DFT results

RaLaAlO4 (space group P2_12_12_1)
functional: r2SCAN meta-GGA
ΔEf: -3.35 eV/atom

BaAuP (space group P2_13)
functional: r²SCAN with spin–orbit coupling
r2SCAN gap with SOC: 0.60 eV

2H-copper scandium oxide
functional: r2SCAN meta-GGA
G-modulus: 49.2 GPa
Young's modulus: 133 GPa
ν: 0.35
theoretical density: 4.59 g/cm^3
bulk modulus: 143 GPa
universal anisotropy: 3.2

La2AuGa7 (space group P-4m2)
functional: r2SCAN meta-GGA
computed band gap Eg: 0.00 eV